First-principles data

atomic O adsorbed on GaN(0001), with three F for every four top Ga atoms, θ = 0.95 nm⁻²
functional: ωB97M-V//r²SCAN+rVV10
remark: not checked against measurements; the slab has an unscreened polarization field; a bond of the surface opens
binding energy to the surface (negative if bound): -2.79 eV
adsorption energy referenced to half a gas-phase O<sub>2</sub> molecule: -0.12 eV

SiMe3Cl adsorbed on fluorinated β-Ga2O3(010), with 2.9 terminal F and 8.7 bridging F per nm², non-dissociative adsorption, θ = 0.73 nm⁻²
functional: r²SCAN+rVV10
remark: not checked against measurements; the surface is metastable, as it has a lower form; at best metastable, as a reacted form is lower in r2SCAN+rVV10
binding energy to the surface (negative if bound): -1.06 eV

SiF<sub>3</sub>N(CH<sub>3</sub>)<sub>2</sub> adsorbed on RhSi(011) (MnP type, b < a < c setting) with Si termination
functional: r²SCAN+rVV10//rev-vdW-DF2
remark: the same calculation in rev-vdW-DF2 missed its lab check
ΔE<sub>ads</sub> (negative for stable adsorption): -1.10 eV
formation energy relative to CH<sub>4</sub>(g), NH<sub>3</sub>(g), SiH<sub>4</sub>(g), HF(g) and H<sub>2</sub>(g): -3.75 eV

atomic F adsorbed on amorphous HfO2 with 6.7 F per nm², θ = 0.84 nm⁻²
functional: RPBE-D3//r²SCAN+rVV10
remark: not checked against measurements; one small patch, and a learned potential made the glass; the surface is metastable, as it has a lower form
binding energy to the surface (negative if bound): -2.67 eV
adsorption energy referenced to half a gas-phase F<sub>2</sub> molecule: -1.69 eV

HfCp(NMe2)3 adsorbed on β-Si3N4(0001) with 6.0 OH and 6.0 NH per nm², non-dissociative adsorption, θ = 0.67 nm⁻²
functional: ωB97M-V//r²SCAN+rVV10
remark: not checked against measurements; the surface is metastable, as it has a lower form; at best metastable, as a reacted form is lower in r2SCAN+rVV10
binding energy to the surface (negative if bound): -1.04 eV

GaMe3 adsorbed on hydroxylated bixbyite Y2O3(111), with 3.1 bridging OH per nm², non-dissociative adsorption, θ = 0.52 nm⁻²
functional: RPBE-D3//r²SCAN+rVV10
remark: not checked against measurements
binding energy to the surface (negative if bound): -1.60 eV

AlMe2Cl adsorbed on amorphous Al2O3 with 7.2 F per nm², non-dissociative adsorption, θ = 0.90 nm⁻²
functional: RPA+rSE@PBEsol//r²SCAN+rVV10
remark: not checked against measurements; one small patch, and a learned potential made the glass; counts from the monomer, though the vapour can be largely dimers; the surface is metastable, as it has a lower form; a bond of the surface opens
binding energy to the surface (negative if bound): -1.85 eV

MoO<sub>2</sub>Cl<sub>2</sub> precursor or reactant on an unpassivated monoclinic ZrO<sub>2</sub>(-111) surface, non-dissociative adsorption, θ = 0.75 nm⁻²
functional: ωB97M-V//r²SCAN+rVV10
remark: not checked against measurements; at best metastable, as a reacted form is lower in r2SCAN+rVV10
binding energy to the surface (negative if bound): -3.05 eV

C2H2 adsorbed on bare CoSi2(111), ending in a Si-Co-Si trilayer, coverage 0.91 per nm², intact
functional: rev-vdW-DF2
remark: not checked against measurements
binding energy to the surface (negative if bound): -2.59 eV

EtCpH adsorbed on Si-terminated IrSi(011) (axes b < a < c), EtCpH: 1-ethylcyclopentadiene
functional: optB88-vdW//rev-vdW-DF2
remark: the same calculation in rev-vdW-DF2 missed its lab check
ΔE<sub>ads</sub> (negative for stable adsorption): -1.88 eV
formation energy with CH<sub>4</sub>(g) and H<sub>2</sub>(g) as reference states: 5.21 eV

Ir(acac)(CO)2 adsorbed on Ir(111) precovered with 7.4 O per nm², 1.61 nm² cell, acac: acetylacetonate
functional: RPBE//rev-vdW-DF2
remark: the same calculation in rev-vdW-DF2 missed its lab check on clean surfaces
ΔE<sub>ads</sub> (negative for stable adsorption): 0.80 eV
ΔE<sub>ads</sub> relative to the clean surface (positive = weaker adsorption): 1.77 eV

NH adsorbed on TiN(111), with a full layer of NH in the places of the next N, non-dissociative adsorption, θ = 1.08 nm⁻²
functional: RPBE
remark: not checked against measurements; an idealized termination; a bond of the surface opens
binding energy to the surface (negative if bound): -2.78 eV